1. AuCd-type MoIr: r2SCAN with spin–orbit coupling + Boltzmann transport (remark: the same calculation in r2SCAN missed its lab check; the phonons aren't converged) ρph along the a axis at 673 K 33.7 μΩ cm, phonon-limited electrical resistivity along b at 673 K 29.8 μΩ cm, ρph along the c axis at 673 K 31.8 μΩ cm, phonon-limited electrical resistivity at 673 K, averaged over directions 31.7 μΩ cm